C$_{26}$H$_{20}$N$_2$O$_4$Se$_4$ (space group C2/c), at the lattice parameters of C$_{26}$H$_{20}$N$_2$O$_4$S$_4$ by rVV10 -> ⟨d$_{NN}$⟩ 1.233 Å, avg. NN distance at the Se site (2 neighbors) 1.899 Å
Re3Pb (space group P4mm), on the lattice of Mn3Pb by DFT (r2SCAN) -> ⟨d$_{NN}$⟩ 2.588 Å, avg. NN distance at the Re site (12 neighbors) 2.968 Å
Cd6S2SeTe3 (space group P3m1), -2.4% biaxial strain in the (10-10) plane, other dimensions held by hybrid DFT (HSE06) -> ⟨d$_{NN}$⟩ 2.624 Å, shortest Te nearest-neighbour distance 2.745 Å, longest Te bond length in the first coordination shell 2.788 Å
Pt$_3$Sc$_2$Ca (space group P4/mmm), +3% [001] uniaxial strain, lateral dimensions fixed by DFT (r2SCAN) -> ⟨d$_{NN}$⟩ 2.861 Å, shortest Pt nearest-neighbour distance 2.775 Å, longest Pt bond length in the first coordination shell 3.321 Å